DFT results

At the DFT-HSE06 level, F on O's site next to interstitial F in monoclinic HfO2 (P21/c) (charge -1, spin 1/2, on the O site with 3 Hf at a mean 2.08 Å, about C1 symmetry, nucleus: Hf with 6 O at 2.12 to 2.23 Å and 2 F at 2.30 to 2.65 Å, with the most spin) (remark: hardly checked against measurements for such a metal; the orbital term is left out, and may be large; the isotropic part lacks core polarization) shows a ¹⁷⁷Hf principal hyperfine coupling constant (smallest in magnitude) of -0.62 MHz, a ¹⁷⁷Hf HFC principal value A<sub>ii</sub> (second largest in magnitude) of -18.8 MHz and a ¹⁷⁷Hf A-tensor eigenvalue of largest magnitude of -23.9 MHz.